Compound  Space group  System  Method  Remark  Result
polar orthorhombic HfO$_2$  Pca2$_1$  Ti substitutional on Hf, charge -1, spin 1/2, about C1 symmetry  r2SCAN on HSE06 geometries  the electron may be partly the host's own  total hafnium spin population 0.03 electrons; total oxygen spin population 0.07 electrons; total titanium spin population 0.89 electrons
HfZrO4  Pc  Si on Hf's site next to Si on Hf's site, polar orthorhombic phase, Hf and Zr in alternate (001) planes, charge +1, spin 1/2, about C1 symmetry  HSE06 hybrid DFT  a lower, rearranged state exists  total hafnium spin population 0.00 electrons; total oxygen spin population 1.03 electrons; total silicon spin population -0.02 electrons; total zirconium spin population -0.01 electrons
α-quartz SiO$_2$  P3$_2$21  Hf substitutional on Si neighboring a Sn substitutional on Si, charge -1, spin 1/2, about C1 symmetry  r2SCAN on HSE06 geometries  a lower, rearranged state exists  total hafnium spin population 0.00 electrons; total oxygen spin population 0.53 electrons; total silicon spin population 0.01 electrons; total tin spin population 0.45 electrons
HfSiO$_4$  I4$_1$/amd  vanadium substitutional on Hf, charge -2, spin 3/2, about C2v symmetry  r2SCAN on HSE06 geometries  -  total hafnium spin population 0.03 electrons; total oxygen spin population 0.24 electrons; total silicon spin population 0.02 electrons; total vanadium spin population 2.70 electrons